DFT results

With DFT (LDA), we obtain for MgSc2MnO6 [R-3] a magnetic moment of 0.30 μB per atom.

With r²SCAN+D3(BJ), we obtain for a sheet of MgSn7O8 [Amm2] (2 layers) (remark: doubtful) an electron affinity of 2.84 eV.